{"compound": "monoclinic (P21/c) ZrO2 with Cr on 12.5% of the cation sites and compensating vacancies on 3.12% of the O sites", "system": "stress-free, one quasi-random Zr28Cr4O62 cell", "method": "r²SCAN+rVV10", "mean Z* of Cr [e]": 3.33, "mean Z* of Zr [e]": 5.28, "mean Z* of O [e]": -2.60}
{"compound": "polar orthorhombic HfO2 (space group 29) with cation-site Cr at 18.8% and compensating O vacancies on 4.69% of the O sublattice", "system": "σ = 0, single SQS configuration, Hf26Cr6O61", "method": "r²SCAN+rVV10", "mean Z* of Cr [e]": 3.35, "mean Z* of Hf [e]": 5.16, "mean Z* of O [e]": -2.53}